Crystal  Method  Remark  Result
amorphous Ge45Sb20S35  r2SCAN  a learned potential made the glass  static relative permittivity 22.1
melt-quenched amorphous Sn-In-Ga-Hf-O (cation ratio Sn:In:Ga:Hf = 43:29:20:8)  r2SCAN+rVV10  a learned potential made the glass  mass density ρ_m 6.731 g/cm3; E 130 GPa; average cation coordination 5.64; average bond length d_avg 2.070 angstrom; ΔE_f -1.98 eV per atom
melt-quenched amorphous Si23La11.1Y5.6O38.6N21.7  a learned potential  -  ρ_mass 4.342 g/cm3; atomic number density 72.46 atoms/nm³; mean coordination of the cations 5.266
amorphous As10Ge9Se81  r2SCAN with HSE06's shift  a learned potential made the glass  real part of the refractive index at 1550 nm 2.644
amorphous nickel-phosphorus (81 at.% Ni and 19 at.% P)  r2SCAN  a learned potential made the glass  mass density ρ_m 8.241 g/cm3; average coordination number Z 11.9; average bond length d_avg 2.455 angstrom; ΔE_f -0.229 eV per atom
amorphous Zn66Sn23Ga11 oxide  r2SCAN+rVV10  a learned potential made the glass  mass density ρ_m 5.913 g/cm3; E 107 GPa; average cation coordination 4.72; average bond length d_avg 2.008 angstrom; ΔE_f -1.68 eV per atom
melt-quenched amorphous Hf23.9Sc10.5Zr3O48.8N13.8  r2SCAN  a learned potential made the glass  static relative permittivity 22.7
melt-quenched amorphous Al-Zr-Ti-O (cation ratio Al:Zr:Ti = 69:21:10)  r2SCAN with HSE06's shift  a learned potential made the glass  calculated Tauc bandgap E_g 4.23 eV; real part of the refractive index at 633 nm 1.879